Calculated properties

Calculations on the complex formed by a Fe-on-Ga substitution and a P-on-N substitution (Fe_Ga–P_N) in wurtzite gallium(III) nitride (space group P63mc) (0 charge state, C_3v configuration) with HSE06 at r2SCAN's lattice yield an average distance between the defect P atom and 3 neighboring Ga atoms of 2.213 Å.